Calculated properties

a shorted capacitor of polar (Pca21) Hf0.5Zr0.5O2 (001) between Ti-ended TiN(111) electrodes, 8 cation planes thick, ordered alloy, rock-salt TiN strained to fit the film, abrupt single-domain model, polarization counted from cubic fluorite, with 1 O removed for each outermost cation at its top interface
functional: r²SCAN+rVV10
remark: not checked against measurements; an energy is sensitive to spin
energy difference between the two polarisation directions (upward minus downward): -0.02 J m⁻²

a shorted capacitor of tetragonal (P4mm) PbTiO3 (001) between Pt(001) electrodes, 17 cation planes thick, ending in TiO2, fcc Pt strained to fit the film, abrupt single-domain model, with Hf in place of all the outermost cations at its top interface
functional: PBEsol on r²SCAN+rVV10 geometries
remark: not checked against measurements
energy difference between the two polarisation directions (upward minus downward): -0.93 J m⁻²

short-circuited W(110)/Hf₀.₅Zr₀.₅O₂(001)/W(110) capacitor with a polar Pca2_1 film, bcc W strained to fit an ordered-alloy film of 8 cation layers, sharp interfaces, single domain, P defined relative to cubic fluorite, additional F incorporated at the top-electrode interface (1/2 per outermost cation)
functional: PBEsol with a finer k-mesh on r²SCAN+rVV10 geometries
remark: not checked against measurements
energy difference between the two polarisation directions (upward minus downward): -0.17 J m⁻²